formula  space group  method  calculated band gap [eV]
Hf2PdGa  P4/mmm, #123  r²SCAN  0.00
MgNi  Pm-3m, #221  r²SCAN  0.00
K3AgMg2F9  C2/m, #12  HSE  2.56
CdH2Se2O8  P2_1/c, #14  HSE  4.90